First-principles data

Calculations on the (11-20) face of Ni₅Cu [No. 187] (3.7 Å film) with GGA-PBEsol yield a density of states within about 0.2 eV of the Fermi level of 1.491 states/eV per atom, a spin polarisation near the Fermi level of -72.69 % and a largest spin moment on one atom of 0.819 μB.
With HSE, we obtain for the (110) surface of Hf2NiAg3 [P4mm] (9.7 Å film) a density of states within about 0.2 eV of the Fermi level of 0.370 states/eV per atom, a spin polarisation near the Fermi level of -6.99 % and a largest spin moment on one atom of 0.174 μB.